Computed values

- AlAs in F-43m, sheared along [100] on (001), cell otherwise free to relax: r2SCAN meta-GGA shortest Al-As distance (among the unstrained crystal's neighbours, at the highest stress) 2.41 Å, longest Al-As distance (among the unstrained crystal's neighbours, at the highest stress) 2.60 Å